B- and P-doped silica glass with B:P:Si = 3:2:14 (simulated as Si28B6P4O75), one Ar atom, at one cell's bottleneck, in a ring of 7 Si, 1 B and 8 O atoms, centred 1.64 Å from the nearest atom of the undisturbed glass, closest contact Ar to B 2.52 Å, at the transition state by r²SCAN+rVV10 (remark: the glass is a bond-switching model) → q_Bader(Ar) 0.00 e, maximum displacement d_max of any glass atom 1.85 Å, glass strain energy 1.08 eV, residual strain energy after gas removal 0.14 eV
amorphous InGaZnO4 (a-InGaZnO4), O atom (bonded to 2 In and 1 Ga; 3.91 Å from the defect) at an O vacancy holding one H (charge -1; as H on metal; the missing O was bonded to 1 Ga and 2 Zn; nearest metals Ga at 1.7 Å, Zn at 1.9 Å, Zn at 2.1 Å, Ga at 3.2 Å and Ga at 3.6 Å) by HSE06 on r²SCAN geometries (remark: such values missed their lab check; a learned potential made the glass; it may ionize in a larger cell; metals trap two of the electrons, and in HSE06 such forms are almost never as stable as charge +1) → C_Q (e²qQ/h) of ¹⁷O -5.21 MHz
Y–O bond cleavage in Y(OH)2(H2O)-OY(OH)2(H2O) (a cluster model of Y2O3) by HF2⁻ in aqueous solution, 3 further explicit waters, etchant at 1 mol/L, a path on which the metal first binds the new group by LC-ωPBE-D3(BJ)/SMD//B3LYP-D4 (remark: this method missed its lab check; the metal has fewer neighbors than in many solids, so may react far more easily than its film; the metal may hold too few waters; ωB97M-V's barriers on metals are below measured ones; forms with a further bridge, which can be much lower, were left out) → Gibbs free energy of activation ΔG‡ at 25 °C for the greatest climb from the reactants or any previously reached minimum 41.1 kJ mol⁻¹, log10(k_Eyring/s⁻¹) per bond at 25 °C with 1 mol/L etchant 5.6
Si3N4/Al0.25Ga0.75N structure with polar interfaces, N atom (bonded to 3 Si at 1.73 to 1.80 Å; 1.8 Å from the defect's centre; 1.7 Å into the amorphous Si3N4 from the interface at the N face (000-1) of Al0.25Ga0.75N) at a Si dangling bond (backed by three N) (charge +1; 0.6 Å into the amorphous Si3N4 from the interface at the N face (000-1) of Al0.25Ga0.75N) in a stack by hybrid DFT (HSE06) (remark: one small model of the interface) → nitrogen partial atomic charge (IAO scheme, ground state) -1.07 e
amorphous Ga2O3 (a-Ga2O3), O atom (bonded to 4 Ga; to 3 Ga without the defect; 2.58 Å from the defect) at interstitial H (charge -1; as H on metal; nearest metals Ga at 1.6 Å, Ga at 2.5 Å, Ga at 2.6 Å, Ga at 2.8 Å and Ga at 3.7 Å) by HSE06 on r²SCAN geometries (remark: such values missed their lab check; a learned potential made the glass; usually not the lowest form at this charge; includes a lasting rearrangement of the glass) → C_Q (e²qQ/h) of ¹⁷O 2.59 MHz
gas-phase dissociative ionization e⁻ + ZnH(OiPr) → ZnH + OiPr⁺ (rearranged) + 2 e⁻ by B2GP-PLYP-D3(BJ)//ωB97X-D3(BJ) (remark: not checked against measurements) → thermochemical threshold at 0 K 9.45 eV
alpha-quartz SiO2 (P3221), N on O's site next to interstitial F, charge +1, spin 1/2, about C1 symmetry, nucleus: O with 2 Si at 1.58 to 1.64 Å, 2.68 Å from the atom with the most spin by hybrid DFT (HSE06) → isotropic hyperfine parameter a for ¹⁷O -2.43 MHz, anisotropic ¹⁷O hyperfine coupling constant b (A∥ = a + 2b) -3.99 MHz, CQ(¹⁷O) -5.53 MHz, EFG asymmetry (Vxx − Vyy)/Vzz 0.22, Voronoi spin population of the atom 0.020 electrons, atomic p spin population ρp (PAW sphere) 0.018 electrons
gaseous LaFCl2, name: dichlorofluorolanthanum by ωB97M-V//ωB97X-D3(BJ) → Cl 3p contribution to the orbital from which the electron is removed in vertical ionisation 97 %, root-mean-square orbital radius r_rms of the electron removed by vertical ionization 2.5 Å
β-Si3N4(0001) at surface densities of 6.0 Cl nm⁻² and 6.0 NH nm⁻², etch step (*N)2(*NH)SiCl + H2O(g) → (*N)2(*NH)Si(OH) + HCl(g) (H2O replacing Cl), 1.50 nm² cell by HSE06-D3(BJ)//r²SCAN+rVV10 (remark: not checked against measurements) → adsorption energy of the pre-reaction complex (negative if exothermic) -0.16 eV, ΣE(isolated products) − ΣE(isolated reactants) -0.11 eV, E(adsorbed products) − E(separated reactants) -0.45 eV, desorption energy E_des of the volatile product 0.34 eV
amorphous HfO2 with 6.7 OH per nm², (cyclopentadienyl)tris(dimethylamido)hafnium adsorbed on a full inhibitor layer of ethanol (bound by EtOH + OH* → C2H5O* + H2O; 5.9 per nm²), 1.19 nm² cell by HSE06-D3(BJ)//r²SCAN+rVV10 (remark: not checked against measurements; one patch of a glass that a learned potential made) → adsorption energy of the intact molecule, negative when bound -0.85 eV
TiN (100), bare, inhibitor layer of aniline (bound by aniline → C6H6N* + ½ H2), 1.78 nm² cell by RPBE//r²SCAN+rVV10 (remark: r2SCAN+rVV10 missed its lab check on layers' densities and losses; its electronic state is in doubt) → reaction energy per molecule for raising the grafting density from 0 to 0.6 nm⁻² 0.21 eV, reaction energy per molecule for raising the grafting density from 0.6 to 1.1 nm⁻² 0.21 eV, reaction energy per molecule for raising the grafting density from 1.1 to 1.7 nm⁻² 0.42 eV, reaction energy per molecule for raising the grafting density from 1.7 to 2.2 nm⁻² -0.19 eV, reaction energy per molecule for raising the grafting density from 2.2 to 2.8 nm⁻² 0.33 eV, reaction energy per molecule for raising the grafting density from 2.8 to 3.4 nm⁻² 0.43 eV
wurtzite zinc monoxide, substitutional Li impurity at the Zn site by DFT (r2SCAN) → net atomic charge of Li from Bader analysis, defect charge state -1 0.89 e